Calculated properties

Crystal & Symmetry & System & Functional & Remark & A_iso(⁴⁷Ti) [MHz] & Dipolar hyperfine constant T for ⁴⁷Ti (A∥ = a_iso + 2T) [MHz] \\
\hline
rutile titanium(IV) oxide & P42/mnm & Cu dopant on a Ti site, charge -1, spin 1, about D2h symmetry, nucleus: Ti with 6 O at 1.90 to 1.99 Å, 2.92 Å from the atom with the most spin, mean of 2 alike & HSE06 hybrid DFT & hardly checked against measurements for such a metal & 0.89 & 0.17 \\
antiferrodistortive strontium titanium trioxide & - & Cu dopant on a Ti site, charge -2, spin 1/2, about C1 symmetry, nucleus: Ti with 6 O at 1.86 to 2.06 Å, 3.84 Å from the atom with the most spin, mean of 2 alike & PBEsol on HSE06 geometries & hardly checked against measurements for such a metal; some of the distortion may be the host's own & -8.12 & -1.41 \\